{"formula": "amorphous SiOCN with 11% H (modelled as Si40O40N18C10H14)", "case": "reaction Si-O + H2S → Si-SH + H-O of one molecule with one Si-O bond, at one 1.62 Å bond picked as typical, with the attacked Si bonded to 3 O and 1 N, and the leaving O to 2 Si at an angle of 120° to the bond", "xc": "transition-state theory on r2SCAN+rVV10", "remark": "not checked against measurements; the glass is a bond-switching model; the attacked bond doesn't fully break; no tunnelling or back reaction", "base-10 logarithm of the ZPE-inclusive rate prefactor in s⁻¹ at 25 °C": 11.0, "log10 rate coefficient (s⁻¹, molecule already at the bond, 400 °C)": -12.3, "log10 of the reaction rate per bond in s⁻¹ at 400 °C, in equilibrium with the gas at 1 bar": -16.5, "base-10 logarithm of the ZPE-inclusive rate prefactor in s⁻¹ at 400 °C": 11.1, "log10 rate coefficient (s⁻¹, molecule already at the bond, 900 °C)": -2.3, "log10 of the reaction rate per bond in s⁻¹ at 900 °C, in equilibrium with the gas at 1 bar": -7.4}
{"formula": "amorphous SiO2 of low density", "case": "reaction Si-O + H2 → Si-H + H-O of one molecule with one Si-O bond, at one 1.61 Å bond picked as typical, with the attacked Si bonded to 4 O, and the leaving O to 2 Si at an angle of 146° to the bond", "xc": "transition-state theory on r2SCAN+rVV10", "remark": "not checked against measurements; the glass is a bond-switching model; the attacked bond doesn't fully break; no tunnelling or back reaction", "base-10 logarithm of the ZPE-inclusive rate prefactor in s⁻¹ at 900 °C": 10.8}
{"formula": "Si2N2O (amorphous)", "case": "reaction Si-N + CH3OH → Si-OCH3 + H-N of one molecule with one Si-N bond, at one 1.73 Å bond picked for a low transition state, with the attacked Si bonded to 1 O and 3 N, and the leaving N to 3 Si at angles of 93° and 156° to the bond", "xc": "transition-state theory on r2SCAN+rVV10", "remark": "not checked against measurements; a learned potential made the glass; other bonds change too; includes the molecule's move from another atom, where it may react more easily; the attacked bond doesn't fully break; a higher saddle may lie on the way; no tunnelling or back reaction", "base-10 logarithm of the ZPE-inclusive rate prefactor in s⁻¹ at 25 °C": 14.8, "log10 rate coefficient (s⁻¹, molecule already at the bond, 400 °C)": 6.1, "base-10 logarithm of the ZPE-inclusive rate prefactor in s⁻¹ at 400 °C": 13.8, "log10 rate coefficient (s⁻¹, molecule already at the bond, 900 °C)": 9.1, "base-10 logarithm of the ZPE-inclusive rate prefactor in s⁻¹ at 900 °C": 13.6}
{"formula": "amorphous SiC:H with a hydrogen content of 42 at.% (simulation cell Si40C44H60)", "case": "reaction Si-Si + CH3OH → Si-OCH3 + H-Si of one molecule with one Si-Si bond, at one 2.47 Å bond picked as typical, with the attacked Si bonded to 3 C and 1 Si, and the leaving Si to 3 C and 1 Si at angles of 101°, 110° and 119° to the bond", "xc": "transition-state theory on r2SCAN+rVV10", "remark": "not checked against measurements; the glass is a bond-switching model; no tunnelling or back reaction", "base-10 logarithm of the ZPE-inclusive rate prefactor in s⁻¹ at 25 °C": 14.3, "log10 rate coefficient (s⁻¹, molecule already at the bond, 400 °C)": 7.4, "log10 of the reaction rate per bond in s⁻¹ at 400 °C, in equilibrium with the gas at 1 bar": -18.0, "base-10 logarithm of the ZPE-inclusive rate prefactor in s⁻¹ at 400 °C": 13.4, "log10 rate coefficient (s⁻¹, molecule already at the bond, 900 °C)": 9.7, "log10 of the reaction rate per bond in s⁻¹ at 900 °C, in equilibrium with the gas at 1 bar": -8.9}
{"formula": "hydrogen-free silicon oxycarbide glass with 9 atomic percent carbon (simulated as Si42C10O64)", "case": "reaction Si-C + CH3OH → Si-OCH3 + H-C of one molecule with one Si-C bond, at one 1.97 Å bond picked for a low product, with the attacked Si bonded to 3 O and 1 C, and the leaving C to 4 Si at angles of 100°, 110° and 111° to the bond", "xc": "transition-state theory on r2SCAN+rVV10", "remark": "not checked against measurements; the glass is a bond-switching model; other bonds change too; the highest of 3 saddles; the H passes by way of another atom; a higher saddle may lie on the way; no tunnelling or back reaction", "base-10 logarithm of the ZPE-inclusive rate prefactor in s⁻¹ at 900 °C": 12.3}
{"formula": "amorphous Al2SiO5", "case": "reaction Si-O + HCl → Si-Cl + H-O of one molecule with one Si-O bond, at one 1.57 Å bond picked for a low transition state, with the attacked Si bonded to 4 O, and the leaving O to 1 Si and 1 Al at an angle of 134° to the bond", "xc": "transition-state theory on r2SCAN+rVV10", "remark": "not checked against measurements; a learned potential made the glass; other bonds change too; the attacked bond doesn't fully break; no tunnelling or back reaction", "base-10 logarithm of the ZPE-inclusive rate prefactor in s⁻¹ at 25 °C": 11.6, "base-10 logarithm of the ZPE-inclusive rate prefactor in s⁻¹ at 400 °C": 12.1, "base-10 logarithm of the ZPE-inclusive rate prefactor in s⁻¹ at 900 °C": 12.3}
{"formula": "SrTiO3 (amorphous)", "case": "reaction Ti-O + NH3 → Ti-NH2 + H-O of one molecule with one Ti-O bond, at one 1.92 Å bond picked as typical, with the attacked Ti bonded to 5 O, and the leaving O to 3 Ti and 2 Sr at angles of 84°, 92°, 102° and 114° to the bond", "xc": "transition-state theory on r2SCAN+rVV10", "remark": "not checked against measurements; a learned potential made the glass; other bonds change too; includes the molecule's move from another atom, where it may react more easily; the attacked bond doesn't fully break; no tunnelling or back reaction", "base-10 logarithm of the ZPE-inclusive rate prefactor in s⁻¹ at 25 °C": 15.2, "base-10 logarithm of the ZPE-inclusive rate prefactor in s⁻¹ at 400 °C": 14.2, "base-10 logarithm of the ZPE-inclusive rate prefactor in s⁻¹ at 900 °C": 14.0}
{"formula": "GeSe (amorphous)", "case": "reaction Ge-Ge + NH3 → Ge-NH2 + H-Ge of one molecule with one Ge-Ge bond, at one 2.5 Å bond picked for a low transition state, with the attacked Ge bonded to 4 Ge, and the leaving Ge to 3 Se and 1 Ge at angles of 92°, 93° and 148° to the bond", "xc": "transition-state theory on r2SCAN+rVV10", "remark": "not checked against measurements; a learned potential made the glass; a higher saddle may lie on the way; no tunnelling or back reaction", "base-10 logarithm of the ZPE-inclusive rate prefactor in s⁻¹ at 25 °C": 15.5, "log10 rate coefficient (s⁻¹, molecule already at the bond, 400 °C)": 7.5, "log10 of the reaction rate per bond in s⁻¹ at 400 °C, in equilibrium with the gas at 1 bar": -4.9, "base-10 logarithm of the ZPE-inclusive rate prefactor in s⁻¹ at 400 °C": 14.1, "log10 rate coefficient (s⁻¹, molecule already at the bond, 900 °C)": 10.0, "log10 of the reaction rate per bond in s⁻¹ at 900 °C, in equilibrium with the gas at 1 bar": -0.6}